First-principles data

Compound & Symmetry & Case & Theory & Remark & Result \\
\hline
α-cristobalite SiO2(101) with 4.9 single silanols per nm² & - & reaction O-Zr(NMe2)(OH)2* + H2O → O-Zr(OH)3* + HNMe2 (co-reactant's ligand exchange; following O-H* + Zr(NMe2)4 → O-Zr(NMe2)3* + HNMe2 and then O-Zr(NMe2)3* + H2O → O-Zr(NMe2)2(OH)* + HNMe2 and then O-Zr(NMe2)2(OH)* + H2O → O-Zr(NMe2)(OH)2* + HNMe2; the grafted Zr is bonded to one O and one OH of the surface), 1.63 nm² cell & HSE06-D3(BJ)//r2SCAN+rVV10 & not checked against measurements & ΔE_ads of the pre-reaction complex (negative when bound) -0.81 eV; energy of reaction ΔEr (reactants and products both separated) -0.49 eV; reaction energy ΔEr before product desorption, referenced to the separated reactants -1.46 eV; energy cost of releasing the product molecule from the surface into the gas phase 0.97 eV \\
monoclinic HfO2 & No. 14 & titanium–carbon defect pair (Ti_Hf–C_O), q = -1, S = 1/2, 4-fold coordinated O site with a mean Hf–O distance of 2.20 Å, approximate C1 symmetry & HSE06 & this charge is never the stable one & total carbon spin population 0.71 electrons; total hafnium spin population 0.12 electrons; total oxygen spin population 0.20 electrons; total titanium spin population -0.03 electrons \\
alpha-Al2O3 & - & lanthanum–carbon defect pair (La_Al–C_Al), charge -2, spin 1/2, about C1 symmetry, nucleus: O with 1 C at 1.43 Å and 3 Al at 1.89 to 2.07 Å, 1.43 Å from the atom with the most spin & PBEsol on HSE06 geometries & - & isotropic ¹⁷O HFCC -7.10 MHz; anisotropic ¹⁷O hyperfine coupling constant b (A∥ = a + 2b) -9.76 MHz; eQV_zz/h at the ¹⁷O nucleus -5.99 MHz; N↑ − N↓ in the atom's Voronoi cell 0.058 electrons \\